First-principles data

According to r²SCAN, FeB2 (iron diboride) (Pmmn, no. 59) has a wavelength (dip in reflectance) of 510 nm and a reflectance (dip in reflectance) of 39 %.

At the r²SCAN level, ScBiS2 (R-3m, no. 166) shows a wavelength (dip in reflectance) of 740 nm and a reflectance (dip in reflectance) of 26 %.

According to r²SCAN+rVV10, Bi4La5Sb (I4/m, no. 87) has a wavelength (dip in reflectance) of 660 nm and a reflectance (dip in reflectance) of 36 %.

At the r²SCAN level, Sc2MgPd4Sn (R-3m) shows a wavelength (dip in reflectance) of 540 nm and a reflectance (dip in reflectance) of 33 %.

At the r²SCAN level, YbNiH3 (Pm-3m) shows a wavelength (dip in reflectance) of 720 nm and a reflectance (dip in reflectance) of 9 %.

At the r²SCAN+rVV10 level, Tl2Cs3I2Br5 (I4/mmm, no. 139) shows a wavelength (dip in reflectance) of 470 nm and a reflectance (dip in reflectance) of 8 %.

According to r²SCAN, Zn5AuMg6 (P2/m, no. 10) has a wavelength (dip in reflectance) of 450 nm and a reflectance (dip in reflectance) of 74 %.

At the r²SCAN level, Y3Mg3PtCuGa (P-6) shows a wavelength (dip in reflectance) of 630 nm and a reflectance (dip in reflectance) of 58 %.

According to r²SCAN, Pd3ScSr2Sb4 (P-4m2, no. 115) has a wavelength (dip in reflectance) of 650 nm and a reflectance (dip in reflectance) of 33 %.

At the r²SCAN level, PdCaSb (P-6m2, no. 187) shows a wavelength (dip in reflectance) of 730 nm and a reflectance (dip in reflectance) of 14 %.

At the r²SCAN+rVV10 level, InSn2Te4 (I-42d) shows a wavelength (dip in reflectance) of 540 nm and a reflectance (dip in reflectance) of 37 %.

According to r²SCAN, Pt5RuSc6 (Cmmm, no. 65) has a wavelength (dip in reflectance) of 410 nm and a reflectance (dip in reflectance) of 27 %.